DFT results

underdense amorphous InGaZnO4 of density 4.75 g/cm³, Zn atom (bonded to 4 O; 3.00 Å from the defect) at interstitial H (charge -1; as a hydroxyl; nearest metals Ga at 2.4 Å, Zn at 2.5 Å, In at 2.5 Å, Zn at 3.0 Å and In at 3.0 Å); HSE06 on r2SCAN geometries (remark: such values missed their lab check; a learned potential made the glass; it may ionize in a larger cell; metals trap two of the electrons, and in HSE06 such forms are almost never as stable as charge +1); quadrupole coupling C_Q of ⁶⁷Zn 24.0 MHz